crystal  symmetry  system  functional  near-Fermi-level density of states (DOS, window half-width ≈ 0.2 eV) [states/eV per atom]
NbSSe  R3m  isolated sheet, 1L nanosheet  LDA  0.901